r²SCAN gives substitutional Hf on the Al site complexed with substitutional Ga on the Al site in α-aluminium oxide (R-3c) (defect charge of +1) (remark: such values missed their lab check) an initial-state O 1s binding-energy shift from the perfect crystal (mean over 3 atoms 1.5 Å from the defect's centre) of 0.73 eV, an initial-state O 1s binding-energy shift from the perfect crystal (mean over 3 atoms 2.8 Å from the defect's centre) of 0.67 eV and an initial-state O 1s binding-energy shift from the perfect crystal (mean over 3 atoms 2.9 Å from the defect's centre) of 0.85 eV.